At the r2SCAN+rVV10 level, Na3NpSn2Se6 (space group C2/m, no. 12) shows a mean Bader charge (Na) of 0.85 e, a mean Bader charge (Np) of 1.87 e, a mean Bader charge (Sn) of 1.04 e and a mean Bader charge (Se) of -1.09 e.
At the r2SCAN meta-GGA level, In5Ga3 (space group Cmmm, no. 65) shows a colour CIELAB (L*) of 97, a colour CIELAB (a*) of 0.00, a colour CIELAB (b*) of 0.00 and a colour CIELAB (C*) of 0.00.